Calculations on β-tin nitride with DFT (r2SCAN) yield an elastic-constant Debye temperature T_D of 335.7 K.